| Compound | Symmetry | System | Theory | Remark | Result |
|---|---|---|---|---|---|
| amorphous In-Ga-Zn oxide (In:Ga:Zn = 4:1:1) | - | Ga atom (neighbours O at 1.84, 1.85 and 1.87 Å; H at 1.59 Å; nearest metal Ga at 3.27 Å; 1.59 Å from the defect) at an O vacancy holding one H (charge +1; as H on metal; the missing O was bonded to 2 In and 1 Ga; nearest metals Ga at 1.7 Å, In at 2.4 Å, In at 2.6 Å, In at 3.3 Å and In at 3.6 Å) | HSE06 on r2SCAN geometries | such values missed their lab check; a learned potential made the glass; the sign means little, as η is near 1 | quadrupole coupling C_Q of ⁷¹Ga 9.2 MHz; field-gradient asymmetry η 0.97 |
| β-Si3N4 | - | substitutional P on the Si site complexed with substitutional Mg on the Si site, charge +1, spin 1, about C1 symmetry, nucleus: Si with 4 N at 1.71 to 1.74 Å, 4.57 Å from the atom with the most spin | DD-PBE0 on HSE06 geometries | the isotropic part lacks core polarization | isotropic ²⁹Si hyperfine coupling a 12.3 MHz; axial ²⁹Si hyperfine coupling b (A∥ = a + 2b) 0.23 MHz |
| pristine β-Ga2O3(010) | - | surface O atom (bonded to Ga, and to Ta of the adsorbate; level with the adsorbate-free surface's top heavy atom) beside reacted TaCl5 (split into Cl4Ta (on Ga and O) and Cl (on Ga)), at a coverage of 0.73/nm² | HSE06 ΔSCF on r2SCAN+rVV10 geometries | its lab check passed, but had no case like this; the surface is metastable, as it has a lower form; other products may be lower | core-level O 1s binding energy (from the vacuum level of the adsorbate-free surface, calibrated to one measured line) 536.52 eV; core-level O 1s binding-energy shift (relative to the substrate's own line) 0.22 eV |
| rearranged form of bare monoclinic HfO2(001), then modified (added HCl: 0.9 per nm²) | - | recoil ejection of Hf from the surface, kick along the outward normal to the Hf atom, which has 5 Hf-O and 1 Hf-Cl bonds to the surface and lies 1.97 Å below the highest atom, 1.06 nm² cell at 0 K | r2SCAN molecular dynamics | not checked against measurements; it probably comes clear as an ion, and the cost of making it neutral is counted; may be off, as the trajectory didn't conserve energy well | outward kinetic energy left to the HfClO2 once it has escaped (estimated after a recoil of 17.58 eV) 0.18 eV |
| bixbyite (Ia-3) In2O3 with a hydroxylated (111) face carrying bridging OH at an areal density of 3.4 nm⁻² | - | F atom (in F5W; bonded to W, and to In of the surface; one of 2 alike) of the adsorbed product of the step O-H* + WF6 → O-WF5* + HF, at a coverage of 0.56/nm² | r2SCAN ΔSCF on r2SCAN+rVV10 geometries | its lab check passed, but had no case like this; the product may have lower forms | core-level F 1s binding energy (from the vacuum level of the adsorbate-free surface, calibrated to one measured line) 690.41 eV |
| non-crystalline CaMgSi2O6 | - | one triplet O2 molecule, in the limiting constriction of one cell, whose centre lies 1.91 Å from the nearest atom of the undistorted network, shortest contact 2.16 Å for O···Mg | rev-vdW-DF2 on r2SCAN+rVV10 geometries | not checked against measurements; a learned potential made the glass; bonds of the glass change; the search can miss sites where the gas takes an electron or reacts; what the saddle joins is unconfirmed; one of the path's saddles is unconfirmed, so the barrier may be too low; the top is approximate, as no saddle converged | barrier to permeation (highest point of the easiest path through the glass, relative to the free gas) 1.68 eV; barrier to diffusion (highest point of the easiest path through the glass, relative to the lowest site) 1.63 eV |
| AlH2(N(CH3)3) adsorbed on Al-terminated D023-ZrAl3(110) | - | - | rev-vdW-DF2 | this method missed its lab check | formation energy (against Al(s), CH4(g), NH3(g) and H2(g)) 1.06 eV |
| cubic Sc2O3 | Ia-3 | N on O's site next to N on O's site, charge +2, C2 symmetry | DFT (r2SCAN) | - | bond length N-N (at the defect) 1.268 Å; net spin moment 2 μB |
| otherwise clean (110)-oriented InSb surface | - | reaction PH3(g) + CH3* → PH2* + CH4(g) (exchange with a surface group; the molecule's H atom bonds to the surface group's C atom, and the rest of the molecule stays on the surface) at a surface In atom, adjacent Sb-H group, surface supercell of 1.80 nm² | r2SCAN+rVV10 | - | Bader charge of the reacting In atom at the transition state 0.71 e; Bader charge of the reacting C atom at the transition state -0.41 e; Bader charge of the reacting P atom at the transition state 0.79 e; Bader charge of the reacting H atom at the transition state 0.18 e |
| gas-phase ion-pair formation e⁻ + La(tBu)Cl2 → LaCl2⁻ + tBu⁺ + e⁻ | - | - | CCSD(T)//ωB97X-D3(BJ) | not checked against measurements | thermochemical threshold energy at 0 K 7.94 eV |
| amorphous Ga-Zn oxide (Ga:Zn = 2:1) | - | O atom (neighbours Ga at 1.83 Å (which has 4 O), Ga at 1.87 Å (4 O), Zn at 1.94 Å (3 O); 2.61 Å from the defect) at interstitial H (charge -1; as H on metal; nearest metals Zn at 1.6 Å, Zn at 1.7 Å, Zn at 2.8 Å, Ga at 3.0 Å and Zn at 3.1 Å) | DFT (r2SCAN) | such values missed their lab check; a learned potential made the glass; usually not the lowest form at this charge | quadrupole coupling C_Q of ¹⁷O 5.21 MHz; field-gradient asymmetry η 0.21 |
| OsAl | Pm-3m | W migration by the vacancy mechanism, on Al's site, paired with a vacancy of Al, rich limits set by the pure elements or spontaneous vacancies, ignoring other compounds | PBEsol on r2SCAN geometries | the same calculation in r2SCAN missed its lab check; diffusion in real samples may be far faster | activation energy of diffusion with equilibrium vacancies (Os-rich) 7.73 eV; activation energy of diffusion with equilibrium vacancies (Al-rich) 8.43 eV |